Calculated properties

NiAl (Pmmn, No. 59) by r²SCAN -> interband ε2 at 3 eV 11, interband ε2 at 5 eV 11
GeO (Pbcm, No. 57) by HSE -> calculated minimum vertical gap between the valence and conduction bands 3.63 eV, calculated band gap with SOC 3.08 eV
TlYP2S6 (P21) by r²SCAN -> normalized first moment of the occupied S 3p projected density of states about the VBM -2.49 eV
CrPd6Sb (P4/mmm, No. 123) by r²SCAN -> B0 165 GPa
BaSrTiS4 (P21/m) by r2SCAN+rVV10 -> mh* along b 0.54 m₀, hole band mass in a direction inclined at 18° to [001] 4.9 m₀, hole mass 18° off the bc-plane normal 10 m₀
Rb3Tb2HoTe6 (C2/m, No. 12) by r2SCAN+rVV10 -> dNN(Ho–Te) 3.08 angstrom, dNN(Tb–Te) 3.10 angstrom, dNN(Rb–Te) 3.60 angstrom
Rb3K4O2I3 (Immm, No. 71) by r2SCAN+rVV10 -> formation energy per atom -1.5 eV atom⁻¹
K2MnNb6Cl18 (R-3, No. 148) by r2SCAN+U shifted to the HSE06 gap -> calculated energy difference ΔE (absorption onset minus band gap) 0.00 eV, optical absorption edge at 10 μm⁻¹ (direct transitions only) 1.61 eV, absorption coefficient at 589 nm from direct transitions 0.00 per μm, ideal PCE at 0.5 μm absorber thickness (direct transitions only) 18.7 %
Sr3BiMn2Ti2O12 (C2/m, No. 12) by r2SCAN+U -> unsigned on-site spin magnetic moment (Mn, w/ SOC) 2.95 μ_B
Zn2PdO4 (P4122, No. 91) by r²SCAN -> valence-band separation Ev1 − Ev2 0.00 eV
Ni6Pt2Ge (C2/m, No. 12) by r²SCAN -> unscreened plasma frequency 4.52 eV, RMS Fermi velocity 3.26 ×10⁵ m/s, product of electrical resistivity ρ and carrier mean free path λ 9.76 ×10⁻¹⁶ Ω m², minimum plasma energy ħω_p 4.01 eV, maximum plasma energy ħω_p 5.15 eV, resistivity scaling figure of merit ρλ for the best axis 7.15 ×10⁻¹⁶ Ω m²
RuRh4Pd (P4/mmm, No. 123) by r²SCAN -> energy width ΔE of the hyperbolic window 0.00 eV, avg. Im ε_inter for λ from 800 to 2500 nm 90
Ni3Ir2Ga3 (Cmmm, No. 65) by r²SCAN -> average net Bader charge per Ni atom -0.01 e, average net Bader charge per Ir atom -0.96 e, average net Bader charge per Ga atom 0.65 e
Yb2RuH6 (Fm-3m, No. 225) by r²SCAN -> H 1s orbital occupancy per atom 1.1, occupied H 1s band center relative to the Fermi level -5.96 eV
Sr4Pd4Sn3 (C2/c, No. 15) by r²SCAN -> calculated band gap Eg 0.0 eV
CdGa2Po4 (I-4) by HSE -> calculated minimum vertical gap between the valence and conduction bands 0.73 eV, calculated band gap with SOC 0.00 eV